Computed values

Q: What does r2SCAN+rVV10 with HSE06 band edges give for N on Te's site in Cd2ZnTe2Se in Cmc21 (in the growth that favours it most)?
A: The charge-state 0 formation energy (E_F at the VB maximum) is 3.37 eV and the charge-state -1 formation energy (E_F at the VB maximum) is 3.43 eV.

Q: What does r2SCAN+rVV10 with HSE06 band edges give for interstitial Bi in BiSb7Te12 in C2/m (in the growth that favours it most) (remark: further charges may be stable)?
A: The charge-state +3 formation energy (E_F at the VB maximum) is 1.27 eV, the charge-state +2 formation energy (E_F at the VB maximum) is 1.75 eV, the charge-state +1 formation energy (E_F at the VB maximum) is 2.22 eV and the charge-state 0 formation energy (E_F at the VB maximum) is 2.71 eV.

Q: What does r2SCAN with HSE06 band edges give for a silicon-on-zinc antisite (SiZn) in Zn2SiO4-III in #62 (in the growth that favours it most) (remark: further charges may be stable)?
A: The charge-state +2 formation energy (E_F at the VB maximum) is -4.38 eV.

Q: What does r2SCAN with HSE06 band edges give for substitutional lithium on the beryllium site (LiBe) in CdBe2Se3 in #43 (site 8a at 0 0 0.5, in the growth that favours it most) (remark: further charges may be stable)?
A: The charge-state 0 formation energy (E_F at the VB maximum) is 0.59 eV and the charge-state -1 formation energy (E_F at the VB maximum) is 0.96 eV.